N on Cl's site in free-standing monolayer ZrNCl (β) / r²SCAN+rVV10 + SOC (remark: such values missed their lab check) / charge-state transition level (0/2-) referenced to the VBM 1.54 eV / charge-state transition level (0/2-) under the CBM 0.65 eV / ε(0/-2) − E_vac -5.40 eV
tetragonal Ta₄N₃ (#139), vacancy-assisted Al migration, ordered compound, not a random alloy, X_Ta–V_Ta pair (X = migrating atom) / optB86b-vdW on r²SCAN geometries (remark: not checked against measurements) / binding energy of the solute–vacancy pair (positive values mean binding) 0.12 eV
α-quartz SiO2 (P3221), F on O's site next to Ge on Si's site, charge +1 / r2SCAN meta-GGA / Si Bader charge averaged over 2 atoms located 3.5 Å from the center of the defect 3.25 e / Bader charge on a single O atom at 3.5 Å from the defect centre -1.62 e / Bader charge on a single O atom at 3.8 Å from the defect centre -1.63 e / Bader charge on a single O atom at 4.2 Å from the defect centre -1.63 e
clean (2×2)-reconstructed GaN(0001̄) with gallium adatoms, neutral Si atom on Ga's site, slab model with a 1.05 nm² lateral cell / RPBE//r²SCAN+rVV10 (remark: r2SCAN+rVV10 missed its lab check; the polar slab has an unscreened field; the reference has a trapped carrier, so it depends on that one's depth) / segregation energy from the sixth atomic layer to an adatom's place (negative if favourable) 1.45 eV / segregation energy from the 6th to the 2nd atomic layer, negative if favorable -0.84 eV / segregation energy from the sixth to the fourth atomic layer, negative if favourable -0.17 eV
InGaZnO₄ with an amorphous structure, In atom (neighbours O at 2.15, 2.18, 2.18, 2.26 and 2.30 Å; H at 1.89 Å; nearest metal Ga at 3.02 Å; 1.89 Å from the defect) at interstitial H (charge -1; as H on metal; nearest metals In at 1.9 Å, In at 1.9 Å, Ga at 2.8 Å, Ga at 2.8 Å and Zn at 3.2 Å) / r2SCAN meta-GGA (remark: such values missed their lab check, which had only other elements; a learned potential made the glass; usually not the lowest form at this charge; includes a lasting rearrangement of the glass) / ¹¹⁵In quadrupolar coupling constant C_Q 112 MHz / electric field gradient asymmetry parameter 0.03
monoclinic YAl₃N₄ (#8), B at the N position, ordered alloy, substitution at a 2a site surrounded by 2 aluminum and 2 yttrium atoms, on average 1.99 Å away / HSE06 hybrid DFT (remark: a charge may not be stable; the host's gap may be too narrow) / charge-state transition level (2+/+) referenced to the VBM 2.36 eV / charge-state transition level (2+/+) under the CBM 1.38 eV / charge-state transition level (+/0) referenced to the VBM 2.54 eV / charge-state transition level (+/0) under the CBM 1.20 eV
single oxygen vacancy with an added NH unit near the amorphous HfO₂/amorphous InGaZn₄O₇ heterointerface, within non-crystalline InGaZn₄O₇, 0.6 Å from interface no. 1 / TASK (remark: one site in one model; a metastable level in HSE06; the glass itself may hold the carrier; the passivant doesn't stay bonded at the defect; the same calculation in HSE06 missed its lab check) / E(+2/+1) − E_V, with E_V of amorphous InGaZn₄O₇ 0.40 eV
gas-phase reaction FeCpEt(CO)2 → FeEt(CO)2 + Cp / a collision-limit estimate on ωB97M(2)//PBE0-D3(BJ) (remark: not checked against measurements; far from the other functionals) / log10 of the upper-bound first-order rate constant (s⁻¹) in the high-pressure limit at 200 °C -25.9 / log10 of the upper-bound first-order rate constant (s⁻¹) in the high-pressure limit at 300 °C -17.8 / log10 of the upper-bound first-order rate constant (s⁻¹) in the high-pressure limit at 400 °C -12.1